Within r²SCAN+rVV10, NaBaBi [P-62m] is found to have a rigidity modulus of 19.0 GPa, a Young modulus of 46.1 GPa, a negative ratio of transverse to axial strain of 0.21, a mass density of 5.61 g cm⁻³, a hydrostatic bulk modulus of 26.6 GPa and a universal anisotropy index A^U of 0.22.

Within r²SCAN, Eu3Pd2P4 [No. 12] is found to have a ρλ product along the least favorable axis of 64.7 ×10⁻¹⁶ Ω m² and a spin polarisation of the current of -46 %.

LiMnOsO6 [C2] was studied in r²SCAN shifted to the HSE06 gap, where its calculated absorption edge offset above Eg equals 0.02 eV, its direct absorption edge (α = 10 μm⁻¹) equals 1.72 eV, its coefficient of direct absorption for 589 nm light equals 7.2 per μm and its ideal solar cell efficiency η (thickness L = 0.5 μm, direct absorption) equals 29.2 %.

Within r²SCAN+rVV10, ScCmCl6 [C2] is found to have a total moment μ_tot of 7 μB per formula unit and a saturation magnetisation μ_0M_s of 0.36 T.

Within r²SCAN+rVV10, BaSrLa2Se4 [No. 10] is found to have an EF-referenced center of mass of the occupied Se 4p partial DOS of -4.14 eV.

Within r²SCAN, Mg4IrPtGe2 [No. 187] is found to have a lightness (L*) of 75, a CIELAB a* of 1, a CIELAB b* of 2 and a CIELAB chroma C* of 3.

Within r²SCAN, HfTi4Bi4 [No. 87] is found to have a Bi 6p orbital occupancy per atom of 3.6 and an EF-referenced center of mass of the occupied Bi 6p partial DOS of -2.66 eV.

Within r²SCAN+rVV10, LaTe2 [No. 129] is found to have a La 5d projected DOS at the Fermi level (states/eV per La atom) of 0.090, a La 4f projected DOS at the Fermi level (states/eV per La atom) of 0.046, a Te 5s projected DOS at the Fermi level (states/eV per Te atom) of 0.009 and a Te 5p projected DOS at the Fermi level (states/eV per Te atom) of 0.20.